Computed values

formula & functional & remark & result \\
\hline
gas-phase reaction ZnH(OH) → Zn(OH) + H & PBE0-D3(BJ) & - & DH_298 (bond dissociation enthalpy) 326.1 kJ mol⁻¹; entropy of reaction at 298 K and 1 bar 115 J/(mol K) \\
Si-doped Rh(110) (one substitutional Si in the topmost layer) & BEEF-vdW on rescaled rev-vdW-DF2 geometries & the same calculation in rev-vdW-DF2 missed its lab check on pure metals & reaction energy ΔE for host + Si(s) → Si-substituted host + Rh(s) -2.07 eV; solute segregation energy (zero at the corresponding site 5.2 Å deep, negative where this site is more stable) -0.72 eV \\